We ran PBEsol on rhombohedral LaPdAuAg [R3m] (remark: without LO-TO splitting) and found that its top zone-centre optical mode is 179 1/cm. When orthorhombic ordered Sr$_{0.25}$Ba$_{0.75}$S [Cmmm] is calculated with PBEsol (remark: without LO-TO splitting), the top zone-centre optical mode is 239 1/cm.